Simulation summary

[r2SCAN] GaAl2N3 [P3m1, no. 156], -1% equibiaxial strain in (0001): E_strain = 3.679 meV atom⁻¹, mean in-plane stress (negative in compression) = -5.234 GPa
[LDA] ZrSi2Ge [I4/mmm]: formation energy per atom = -0.28 eV per atom
[optB88-vdW] Ti3NbCN3 [P4/mmm]: density of electronic states g(E) within roughly 0.2 eV on either side of the Fermi level = 0.409 states/eV per atom
[PBEsol] Li3Lu2ScTe6 [P-31m]: vL (polycrystal) = 3.372 km/s, transverse wave speed cT in a polycrystalline solid = 2.038 km/s, Debye temperature derived from elastic moduli = 227.0 K
[r2SCAN+D3(BJ)] ZrSSe [P3m1, no. 156]: calculated electronic band gap = 0.56 eV [experiment: ZrSSe (P-3m1): band gap 1.46 eV (single crystal, n-type, approximate)]
[r2SCAN] Ta8Ir [I4/mmm, no. 139]: formation energy per atom = -0.21 eV per atom
[PET-OMat-S (machine-learned potential)] TaWMo2Si8 [Pmmm, no. 47]: G_VRH = 154.2 GPa, Hill-averaged Young's modulus = 367.5 GPa, Voigt-Reuss-Hill Poisson ratio ν_VRH = 0.192, vL (polycrystal) = 7.205 km/s, transverse wave speed cT in a polycrystalline solid = 4.450 km/s, Debye temperature derived from elastic moduli = 608.0 K
[HSE06] Zn5SSe3Te [Imm2, no. 44]: calculated electronic band gap = 2.10 eV
[HSE06] CrB-type niobium monoboride, +1.6% equibiaxial strain in (001) (remark: without LO-TO splitting): highest phonon wavenumber at q = 0 (without LO–TO splitting) = 635 1/cm
[r2SCAN+rVV10] Ti6NbMo2Ni3 [Cmmm, no. 65]: formation energy per atom = -0.22 eV per atom
[QSGW] 2H-YCuO2 [P63/mmc, no. 194]: calculated electronic band gap = 5.21 eV [experiment: YCuO2 (phase not stated): optical gap 3.5 eV]
[MS0] Ag2In [C2/c, no. 15]: density of electronic states g(E) within roughly 0.4 eV on either side of the Fermi level = 0.268 states/eV per atom
[HSE06] NbNi4 [I4/m, no. 87]: V/N = 11.7 Å³ per atom
[PBEsol] BePb3S3Se [R3m, no. 160] (remark: without LO-TO splitting): highest phonon wavenumber at q = 0 (without LO–TO splitting) = 322 1/cm
[LDA] AgBi3S6 [P-1, no. 2]: wavenumber of the lowest-lying optical phonon at the Brillouin zone centre (negative if imaginary) = 28.29 1/cm
[OFR2] CsSeO4 [P-1, no. 2] (remark: doubtful: it relaxed to a cell whose proportions differ from the given one's by over 8%): directionally averaged hole effective mass (harmonic mean) = 7.821 m_e
[PET-MAD-S 1.6 (machine-learned potential)] MgB2C2 [Pnnm, no. 58], under 10 GPa pressure: V/N = 8.6 Å³ per atom
[r2SCAN] AlPSe4 [I-4]: electron effective mass = 0.66 m_e
[PBEsol on HSE06 bands+SOC] InGa2P2As [I-4m2, no. 119], +1.2% equibiaxial strain in (001): electron mobility averaged over all directions at 300 K = 3549 cm² V⁻¹ s⁻¹, directionally averaged electron mobility in the plane of the applied strain at T = 300 K = 3671 cm² V⁻¹ s⁻¹, electron mobility perpendicular to the strained plane at 300 K = 3305 cm² V⁻¹ s⁻¹, isotropically averaged hole mobility (T = 300 K) = 226.9 cm² V⁻¹ s⁻¹, mean mobility of holes parallel to the strained plane at 300 K = 226.6 cm² V⁻¹ s⁻¹, hole mobility μh normal to the plane of strain at 300 K = 227.5 cm² V⁻¹ s⁻¹
[PET-MAD-S 1.6 (machine-learned potential)] NaCaAt3 [P63/mmc], at 3 GPa: V/N = 40.0 Å³ per atom
[PBEsol] Zn4SeTe3 [P3m1, no. 156]: wavenumber of the lowest-lying optical phonon at the Brillouin zone centre (negative if imaginary) = 33.85 1/cm
[PBEsol] hcp iron [P63/mmc, no. 194], -0.75% equibiaxial strain in (11-20): density of electronic states g(E) within roughly 0.2 eV on either side of the Fermi level = 1.171 states/eV per atom, avg. Fermi velocity vF = 3.817 10⁵ m/s, E_strain = 2.494 meV atom⁻¹, mean in-plane stress (negative in compression) = -5.269 GPa
[PBEsol] V4NbGe4 [I4/m, no. 87] (remark: without LO-TO splitting): highest phonon wavenumber at q = 0 (without LO–TO splitting) = 285 1/cm
[LDA] Sc2InS [R3m] (remark: doubtful): avg. Fermi velocity vF = 3.549 10⁵ m/s
[PBEsol] InGaAlSb3 [P3m1]: calculated electronic band gap = 0.00 eV
[PBEsol] LaRh2Si2P [I4/mmm, no. 139]: bulk modulus B = 121 GPa
[r2SCAN] ZrTi5Ga2N2 [Amm2, no. 38]: formation energy per atom = -1.17 eV per atom
[PET-OMat-S (machine-learned potential)] Y2ScCu [P4mm, no. 99]: wavenumber of the lowest-lying optical phonon at the Brillouin zone centre (negative if imaginary) = 91.28 1/cm
[HSE06] CdMg3ZnS2Te3 [Cm, no. 8]: calculated min. direct gap = 2.208 eV
[HSE06] MgZn3S2Se2 [P3m1, no. 156]: calculated min. direct gap = 2.766 eV
[r2SCAN] CaAu2 [Imma, no. 74], with the lattice vectors of CaZn2: calculated electronic band gap = 0.00 eV
[PBEsol] Fe2AlGa3 [C2, no. 5] (remark: doubtful): Debye temperature derived from elastic moduli = 465.4 K